monoclinic ordered Hf0.5Zr0.25Ti0.25N (space group C2/m), +3% isotropic strain within the (100) plane by r²SCAN (remark: doubtful) → energy relative to the unstrained structure 29.89 meV per atom
y-yttrium disilicate, -1% isotropic strain within the (001) plane by r²SCAN → energy relative to the unstrained structure 2.178 meV per atom, average of the two in-plane principal stresses (tension taken as positive) -2.461 GPa
monoclinic Ni3CoCa2 (space group C2/m), under uniaxial strain of +3.6% in the [010] direction, other dimensions fixed by SevenNet-0 (machine-learned potential) → energy relative to the unstrained structure 7.883 meV per atom, uniaxial stress (+ tensile, − compressive) 4.346 GPa
tetragonal ZnTl2F4 (space group I4/mmm), +2% biaxial (001) strain at constant perpendicular cell length by PET-MAD-S 1.6 (machine-learned potential) → energy relative to the unstrained structure 4.073 meV per atom, average of the two in-plane principal stresses (tension taken as positive) 1.835 GPa
orthorhombic WV3CN2 (space group Imm2), +1.2% isotropic strain within the (010) plane by PET-OMAD-S (machine-learned potential) → energy relative to the unstrained structure 5.664 meV per atom, average of the two in-plane principal stresses (tension taken as positive) 7.544 GPa
orthorhombic Nb3CN2 (space group Immm), applied [010]–[001] shear of +3% by PET-OMAD-S (machine-learned potential) → energy relative to the unstrained structure 3.881 meV per atom, τ_shear 3.791 GPa
hexagonal Nb2SrBa3O9 (space group P63/mmc), +3% biaxial (0001) strain at constant perpendicular cell length by r²SCAN → energy relative to the unstrained structure 18.66 meV per atom, average of the two in-plane principal stresses (tension taken as positive) 5.988 GPa
YAlGeO5 (space group Pbam), +4.5% biaxial strain in the (010) plane, other dimensions held by PET-OMat-S (machine-learned potential) → energy relative to the unstrained structure 47.64 meV per atom, average of the two in-plane principal stresses (tension taken as positive) 13.77 GPa
MoCo2NiSi5 (space group Cm), +1% uniaxial strain along [001], other dimensions held by GFN1-xTB (tight binding) → energy relative to the unstrained structure 0.739 meV per atom, uniaxial stress (+ tensile, − compressive) 1.334 GPa
TiAu2 (space group I4/mmm), +1.2% shear strain between [100] and [001] by MACE-MPA-0 (machine-learned potential) → energy relative to the unstrained structure 0.559 meV per atom, τ_shear 0.868 GPa
semseyite (Pb9Sb8S21), applied [100]–[010] shear of +2.25% by r²SCAN → energy relative to the unstrained structure 0.882 meV per atom, τ_shear 0.466 GPa
rhombohedral ordered Hg0.25Zn0.75S0.25Te0.75 (space group R3m), +1.5% isotropic strain within the (0001) plane by MS-B86bl → energy relative to the unstrained structure 2.582 meV per atom, average of the two in-plane principal stresses (tension taken as positive) 1.244 GPa
hexagonal Ni5Ir (space group P-62m), -1.5% isotropic strain within the (0001) plane by DFT-LDA → energy relative to the unstrained structure 7.639 meV per atom, average of the two in-plane principal stresses (tension taken as positive) -8.115 GPa
monoclinic Al3In3Se2Te4 (space group Cm), +1% isotropic strain within the (001) plane by rev-vdW-DF2 → energy relative to the unstrained structure 0.979 meV per atom, average of the two in-plane principal stresses (tension taken as positive) 0.492 GPa
TiGeSe (space group P4/nmm), +1% uniaxial strain along [100], other dimensions held by r²SCAN → energy relative to the unstrained structure 1.034 meV per atom, uniaxial stress (+ tensile, − compressive) 2.149 GPa
cubic UMgBa2O6 (space group Fm-3m), +3% biaxial (111) strain at constant perpendicular cell length by PET-OMat-S+D3(BJ) (machine-learned potential) → energy relative to the unstrained structure 20.21 meV per atom, average of the two in-plane principal stresses (tension taken as positive) 6.786 GPa
monoclinic Pb6SSeTe4 (space group Cm), -1% isotropic strain within the (100) plane by GGA-PBEsol → energy relative to the unstrained structure 2.709 meV per atom, average of the two in-plane principal stresses (tension taken as positive) -1.413 GPa
monoclinic C5FeO5 (space group C2/c), -1% isotropic strain within the (001) plane by rVV10 → energy relative to the unstrained structure 0.175 meV per atom, average of the two in-plane principal stresses (tension taken as positive) -0.188 GPa
ferroelectric lithium niobate, applied [0001]–[11-20] shear of +4.5% by PET-MAD-S 1.6 (machine-learned potential) → energy relative to the unstrained structure 3.609 meV per atom, τ_shear 2.539 GPa
stannite SnCdCu2Te4, +2.4% isotropic strain within the (110) plane by GGA-PBEsol → energy relative to the unstrained structure 8.721 meV per atom, average of the two in-plane principal stresses (tension taken as positive) 2.042 GPa
3R graphite (carbon), under uniaxial strain of +1% in the [11-20] direction, other dimensions fixed by DFT-LDA → energy relative to the unstrained structure 2.110 meV per atom, uniaxial stress (+ tensile, − compressive) 11.02 GPa
rhombohedral Al4Ga3P6As (space group R3m), +3.6% isotropic strain within the (0001) plane by GGA-PBEsol → energy relative to the unstrained structure 28.75 meV per atom, average of the two in-plane principal stresses (tension taken as positive) 5.934 GPa
MgTe (space group F-43m), -4.5% uniaxial strain along [111] by PET-MAD-S 1.6 (machine-learned potential) → energy relative to the unstrained structure 9.853 meV per atom, uniaxial stress (+ tensile, − compressive) -2.049 GPa
tetragonal WLuBa2O6 (space group P4/mmm), uniaxial strain ∥ [100]: +2% by MACE-MPA-0 (machine-learned potential) → energy relative to the unstrained structure 3.430 meV per atom, uniaxial stress (+ tensile, − compressive) 3.489 GPa
AlB2-type chromium diboride, +2% biaxial (0001) strain at constant perpendicular cell length by MACE-MPA-0 (machine-learned potential) → energy relative to the unstrained structure 13.42 meV per atom, average of the two in-plane principal stresses (tension taken as positive) 13.87 GPa
Mo4IrRhCu2 (space group P4/mmm), -4.5% biaxial strain in the (001) plane, other dimensions held by HSE → energy relative to the unstrained structure 124.5 meV per atom, average of the two in-plane principal stresses (tension taken as positive) -36.02 GPa
Zr5S4 (space group I4/m), -0.75% biaxial strain in the (001) plane by SevenNet-l3i5 (machine-learned potential) → energy relative to the unstrained structure 1.266 meV per atom, average of the two in-plane principal stresses (tension taken as positive) -1.288 GPa
bcc tungsten, uniaxial strain ∥ [110]: -1.5% by MACE-MPA-0 (machine-learned potential) → energy relative to the unstrained structure 4.513 meV per atom, uniaxial stress (+ tensile, − compressive) -6.046 GPa
tetragonal Mg2K3F7 (space group I4/mmm), -3% isotropic strain within the (001) plane by PET-OMAD-S (machine-learned potential) → energy relative to the unstrained structure 10.84 meV per atom, average of the two in-plane principal stresses (tension taken as positive) -4.466 GPa
monoclinic C6N4 (tetracyanoethylene) (space group P21/c), +1.6% isotropic strain within the (010) plane by SevenNet-l3i5+D3(BJ) (machine-learned potential) → energy relative to the unstrained structure 0.431 meV per atom, average of the two in-plane principal stresses (tension taken as positive) 0.279 GPa
rhombohedral sulfur, -0.75% isotropic strain within the (11-20) plane by PET-MAD-S 1.6+D3(BJ) (machine-learned potential) → energy relative to the unstrained structure 0.114 meV per atom, average of the two in-plane principal stresses (tension taken as positive) -0.150 GPa
monoclinic ordered Ta2In0.5Ga0.5 (space group C2/m), -1% isotropic strain within the (001) plane by CHGNet 0.3.0 (machine-learned potential) → energy relative to the unstrained structure 0.957 meV per atom, average of the two in-plane principal stresses (tension taken as positive) -0.801 GPa